DFT results

* NiB$_2$S$_2$ (No. 156): GGA-PBE formation energy -0.02 eV per atom
* Rb$_2$CdSiS$_4$ (No. 121): HSEsol formation energy -1.08 eV per atom
* LiBeBrCl$_2$ (No. 36): GGA-PBE formation energy -1.49 eV per atom
* rock-salt KCl (Fm-3m): r2SCAN+rVV10 formation energy -2.29 eV per atom; vs expt.: formation enthalpy = -436 kJ/mol (standard enthalpy)
* cubic spinel calcium ferrite: r2SCAN+U formation energy -2.11 eV per atom; vs expt.: CaFe2O4 (Pnma): formation enthalpy = -1476.5 kJ/mol (298 K)
* La$_3$U$_2$Pt$_2$In$_4$ (No. 55): r²SCAN formation energy -0.72 eV per atom
* ThPt$_2$ (No. 139), non-spin-polarized: r²SCAN formation energy -1.33 eV per atom
* NiPdSi (No. 62): r²SCAN formation energy -0.63 eV per atom